First-principles data

| Compound | Space group | Case | Method | Cleavage energy E<sub>cl</sub> [J/m2] |
|---|---|---|---|---|
| CaS<sub>2</sub>C<sub>2</sub>O<sub>6</sub>F<sub>6</sub> | #148 | ultrathin sheet, 1 layer | LDA | 0.2 |